Q: What does r²SCAN+rVV10 give for single-layer Bi<sub>2</sub>Te<sub>3</sub>/Ti(0001) (remark: the sheet didn't stay whole)?
A: The unrelaxed work of separation is 2.80 J/m², the spacing is 2.26 Å, the work function of the contact is 4.65 eV and the change of vacuum level on adding the sheet is -0.353 eV.